Calculated properties

Formula & Space group & Theory & Remark & Result \\
\hline
MgRu & P2_1 & DFT-r2SCAN & - & enthalpy of formation -0.1 eV per atom \\
(110) Fe2O(O2)2 surface & I422 & r2SCAN+U & may be polar & γ_surf 0.6 J m⁻² \\
antiperovskite Li3OBr & Pm-3m & DFT-r2SCAN & - & net spin moment 0.0 μB/atom \\
MnNbPO2(PO4) & P2_1/c & r2SCAN+U+rVV10 & - & enthalpy of formation -2.3 eV per atom \\